Compound	Space group	Case	Functional	Remark	Result
MnCo2In	Fm-3m	-	DFT-LDA	-	density of states N(E) averaged over approximately E_F ± 0.4 eV 0.886 states/eV per atom; spin polarisation in the vicinity of the Fermi level 37.44 %; maximum spin magnetic moment on a single atom 2.757 μ_B; E_MAE (easy axis > 0) 0.000 meV/atom; uniaxial magnetocrystalline anisotropy constant K_u (positive for easy axis) 0.000 MJ/m³; orbital contribution to the magnetic moment of the most magnetic element 0.024 μ_B
LaSnSbO6	P312	(11-20) facet, 10.7 Å thick	vdW-DF3-opt2	-	EA 4.72 eV
NbMo2Se4Te2	-	Bi substituting for Mo (next to 6 Se) in a sheet, 1 in 6	r2SCAN meta-GGA	-	unit-cell edge length a 3.547 Å; unit cell dimension b 18.06 Å; thickness excluding van der Waals radii 3.909 Å; avg. dopant–NN distance (6 neighbors) 2.822 Å; relative variation of the area per atom 6.263 %
TaMo3	Fm-3m	-	DFT (PBEsol)	-	atomic volume 15.8 Å3/atom
Ba2AgCu3As4	P-4m2	neutral arsenic antisite on the copper site (AsCu) (5-fold site), supercell size: 30 atoms, reference: pure elements	SOGGA	doubtful: it includes the strain energy of another functional's geometry	ΔE_f 0.51 eV
AlCl3	R-3	2D slab, 1 layer thick	r2SCAN+D3(BJ)	-	cleaving energy 0.19 J m⁻²
Ba3SrPd2Ag6Ga8	Fmm2	-	r2SCAN meta-GGA	doubtful: the cells may differ in a second way, such as a distortion that only some of them made, so their differences needn't come from the stated change	alloy formation enthalpy from the P-4m2 parent compounds Ba2PdAg3Ga4 and Sr2PdAg3Ga4 -1.86 meV/atom
V5Ir	Cmmm	-	r2SCAN+rVV10	-	formation energy from the elements -0.35 eV/atom
Pd6AuSn12	R-3	neutral vacant palladium site (VPd), 38 atoms per supercell	r2SCAN meta-GGA	-	average outward displacement of the defect's nearest neighbors -0.175 Å; largest host-atom relaxation distance 0.980 Å
YWN3	Pm	substitutional carbon on the nitrogen site (CN) (site 2 of 3), substituted fraction x = 1/21	r2SCAN+D3(BJ)	-	net spin magnetisation per cell 1 μ_B; maximum spin magnetic moment on a single atom 0.361 μ_B
Ca2LaAl9	R-3m	Hf substituting for Ca, 1 in 8	DFT (PBEsol)	-	ΔE_sub 0.49 eV
LaZrSi	P4/nmm	substitutional hafnium on the zirconium site (HfZr), substituted fraction x = 1/8	DFT (PBEsol)	-	ΔE_sub 0.14 eV